Simulation summary

(001) facet of monoclinic HfO₂ hydroxylated to 7.6 bridging OH sites per nm², band of the O-H stretch of hydrogen-bonded OH bonded to two Hf (the higher in wavenumber of 2 such; one mode per cell) at the reacting site after the step O-H* + HfCl4 → O-HfCl3* + HCl, 1.1 nm² cell by GGA-PBEsol (remark: such values missed their lab check in r2SCAN+rVV10; the product may have lower forms) -> ω_harm 3323 cm^-1
otherwise H-passivated (111) surface of Si, band of the umbrella of SiH3 bonded to Si (one mode per cell) at the reacting site after the step SiH4(g) → SiH3* + H* (at two neighbouring top atoms (bare Si and bare Si)), 1.2 nm² cell by r2SCAN+rVV10 (remark: the product may have lower forms) -> ω_harm 860 cm^-1, harmonic frequency with H replaced by D 639 cm^-1
α-quartz O₂Si, (C_{Si} + C_{O}) complex, charge 0, C1 symmetry, local vibrational mode: the highest of 3, shared by the defect's C and C by PBEsol at r2SCAN's lattice (remark: its lab check passed, but had no case like this) -> harmonic vibrational wavenumber 1607 cm^-1
HfZrO4 in Pc, Ta on Hf's site next to interstitial H, polar orthorhombic phase, Hf and Zr in alternate (001) planes, charge -2, C1 symmetry, local vibrational mode: the highest of 3 by r²SCAN -> harmonic vibrational wavenumber 1848 cm^-1, ω_harm (defect H → D) 1314 cm^-1
hydroxylated α-Al2O3(0001), with 15.3 bridging OH per nm², band of the bend of OH bonded to two Al (the lower in wavenumber of 2 such; 5 modes per cell), 1.4 nm² cell by rev-vdW-DF2 (remark: such values missed their lab check in r2SCAN+rVV10) -> intensity-weighted band center in the harmonic approximation 711 cm^-1
beta-Si3N4 in P63/m, C on Si's site next to O on N's site, charge 0, Cs symmetry, local vibrational mode: the only one, mainly a stretch of N-C by r²SCAN (remark: may lie within the host's longitudinal optical band) -> harmonic vibrational wavenumber 1159 cm^-1, ω_harm (¹²C → ¹³C at the defect's C) 1135 cm^-1, harmonic LVM frequency for ¹⁵N instead of ¹⁴N at one nitrogen located 1.44 Å from the defect carbon 1150 cm^-1
GaN, (Hᵢ + B_{Ga}) complex, charge +1, Cs symmetry, local vibrational mode: the 2nd highest of 13 by RPBE at r2SCAN's lattice -> harmonic vibrational wavenumber 958 cm^-1
2×1-reconstructed (001) face of Si₀.₅Ge₀.₅ otherwise covered with hydrogen, band of the rock of SiH3 bonded to Si (mixed with the motion of the slab's own bonds; 4 modes per cell) at the reacting site after the step Si2H6(g) → SiH3* + SiH3* (at the two atoms of one dimer (bare Si and bare Si)), 2.5 nm² cell by r2SCAN+rVV10 (remark: the product may have lower forms) -> intensity-weighted band center in the harmonic approximation 516 cm^-1, harmonic frequency with H replaced by D 409 cm^-1